First-principles data

1. Si4O5N2 on Si(001), Si dangling bond (backed by three Si, a centre of the Pb family) near the interface, 0.9 Å into the Si from interface 1, total charge 0, reaction: Si• + H2 → Si-H + H: RPBE (remark: one path at one site in one model; the same calculation in HSE06 missed its lab check) energy of the separated products relative to the separated reactants 1.55 eV
2. N dangling bond (backed by two Si) near the interface of Si3N4 on the polar faces of GaN, 1.8 Å into the amorphous Si3N4 from interface 2, the N face, (000-1), of GaN against Si3N4, total charge 0, reaction: N• + H2 → N-H + H: HISS (remark: one path at one site in one model; an end point may not be fully relaxed; not checked against measurements) energy of the separated products relative to the separated reactants -0.26 eV